Calculated properties

When rhombohedral Ba<sub>2</sub>SrZr<sub>2</sub>Nb<sub>2</sub>O<sub>12</sub> [R-3m] is calculated with LDA (remark: doubtful: it includes the strain energy of another functional's geometry), the formation energy is -3.55 eV per atom.
We ran PET-OMAD-S (machine-learned potential) on monoclinic AuInSn [C2/m] and found that its formation energy is -0.13 eV per atom.